First-principles data

Crystal & System & Method & Remark & E$_{a}$ from the adsorbed state [eV] & Saddle-point energy relative to the isolated reactants [eV] \\
\hline
amorphous SiO2 with 4.1 OH per nm² & reaction O-H* + RuO4 → O-RuO3(OH)*, 1.45 nm² cell & HSE06-D3(BJ)//r²SCAN+rVV10 & r2SCAN+rVV10 missed its lab check on barriers; one patch of a glass that a learned potential made; the slab has a lower form & 1.50 & 0.81 \\